First-principles data

An In atom (neighbours O at 2.05, 2.09, 2.13, 2.13 and 2.22 Å; nearest metal Zn at 2.95 Å; 2.86 Å from the defect) at interstitial H (charge 0; as H on metal; nearest metals Zn at 1.7 Å, In at 1.9 Å, Ga at 2.8 Å, Zn at 2.8 Å and In at 2.9 Å) in InGaZnO4 in the amorphous phase was studied in DFT (r2SCAN) (remark: a learned potential made the glass; the structure isn't a minimum in HSE06; this form is never the stable one in HSE06), where its net s spin on the atom (in its PAW sphere) equals -0.001 electrons, its net p spin on the atom (in its PAW sphere) equals -0.001 electrons and its net d spin on the atom (in its PAW sphere) equals 0.000 electrons. Within HSE06 on r2SCAN geometries, a Zn atom (neighbours O at 1.95, 1.96 and 2.00 Å; nearest metal Zn at 2.69 Å; 1.85 Å from the defect) at an O vacancy (charge +1; the missing O was bonded to 4 Zn; nearest metals Zn at 1.8 Å, Zn at 1.9 Å, Zn at 2.0 Å, Zn at 2.5 Å and Zn at 3.2 Å) in amorphous ternary oxide containing indium and zinc in a mole ratio of 1 to 5 (remark: a learned potential made the glass; this form is never the stable one in HSE06) is found to have a net s spin on the atom (in its PAW sphere) of 0.029 electrons, a net p spin on the atom (in its PAW sphere) of 0.035 electrons and a net d spin on the atom (in its PAW sphere) of 0.009 electrons. An H atom (neighbours In at 1.80 Å (which has 4 O); nearest O at 2.85 and 2.94 Å) at an O vacancy holding one H (charge 0; as H on metal; the missing O was bonded to 3 In; nearest metals In at 2.1 Å, In at 2.5 Å, In at 2.5 Å, In at 3.3 Å and In at 3.6 Å) in In2O3 in the amorphous phase was studied in DFT (r2SCAN) (remark: a learned potential made the glass; it may ionize in a larger cell; this form is never the stable one in HSE06), where its net s spin on the atom (in its PAW sphere) equals 0.009 electrons. Within DFT (r2SCAN), a Ga atom (neighbours O at 1.86, 1.87, 1.87 and 1.88 Å; nearest metal Ga at 3.04 Å; 2.17 Å from the defect) at an O vacancy holding one H (charge 0; as H on metal; the missing O was bonded to 3 Ga; nearest metals Ga at 1.7 Å, Ga at 1.9 Å, Ga at 2.2 Å, In at 3.1 Å and Ga at 3.4 Å) in amorphous ternary oxide containing indium and gallium in a mole ratio of 1 to 5 (remark: a learned potential made the glass; this form is never the stable one in HSE06) is found to have a net s spin on the atom (in its PAW sphere) of 0.002 electrons, a net p spin on the atom (in its PAW sphere) of -0.002 electrons and a net d spin on the atom (in its PAW sphere) of 0.000 electrons. Within HSE06 on r2SCAN geometries, an O atom (neighbours Ga at 1.83 Å (which has 4 O), Zn at 1.89 Å (4 O), Zn at 1.91 Å (4 O); 2.87 Å from the defect) at an O vacancy (charge +1; the missing O was bonded to 2 Ga and 2 Zn; nearest metals Zn at 1.4 Å, Ga at 1.8 Å, Zn at 2.3 Å, Ga at 2.3 Å and Ga at 3.4 Å) in a-In–Ga–Zn–O with cation ratio In:Ga:Zn = 1:3:2 (remark: a learned potential made the glass; this form is never the stable one in HSE06) is found to have a net s spin on the atom (in its PAW sphere) of 0.005 electrons and a net p spin on the atom (in its PAW sphere) of 0.059 electrons. Within HSE06 on r2SCAN geometries, an In atom (neighbours O at 2.13, 2.15, 2.16, 2.19, 2.20 and 2.26 Å; nearest metal Zn at 2.90 Å; 5.13 Å from the defect) at an O vacancy holding one H (charge 0; as H on metal; the missing O was bonded to 1 In and 2 Ga; nearest metals In at 1.5 Å, Ga at 1.8 Å, Zn at 2.3 Å, Ga at 2.8 Å and Zn at 3.7 Å) in a-In–Ga–Zn–O with cation ratio In:Ga:Zn = 1:2:1 (remark: a learned potential made the glass; this form is never the stable one in HSE06) is found to have a net s spin on the atom (in its PAW sphere) of 0.001 electrons, a net p spin on the atom (in its PAW sphere) of 0.001 electrons and a net d spin on the atom (in its PAW sphere) of 0.001 electrons. A Ga atom (neighbours O at 1.81, 1.84, 1.88 and 1.90 Å; nearest metal Zn at 3.03 Å; 4.19 Å from the defect) at an O vacancy (charge +1; the missing O was bonded to 2 Ga and 1 Zn; nearest metals Ga at 1.6 Å, Ga at 1.8 Å, Zn at 2.5 Å, Ga at 3.0 Å and Zn at 3.3 Å) in amorphous ternary oxide containing gallium and zinc in a mole ratio of 1 to 1 was studied in DFT (r2SCAN) (remark: a learned potential made the glass; this form is never the stable one in HSE06), where its net s spin on the atom (in its PAW sphere) equals 0.004 electrons, its net p spin on the atom (in its PAW sphere) equals 0.006 electrons and its net d spin on the atom (in its PAW sphere) equals 0.002 electrons. Within LAK on r2SCAN geometries, an H atom (neighbours Zn at 1.79 Å (which has 4 O), Zn at 1.93 Å (4 O); nearest O at 2.31 and 2.39 Å) with the most spin in its sphere at interstitial H (charge 0; as H on metal; nearest metals Zn at 1.8 Å, Zn at 1.9 Å, Zn at 2.8 Å, Zn at 3.1 Å and Ga at 3.3 Å) in amorphous Ga-Zn oxide (Ga:Zn = 2:1) (remark: a learned potential made the glass; this form is never the stable one in HSE06) is found to have a net s spin on the atom (in its PAW sphere) of 0.244 electrons.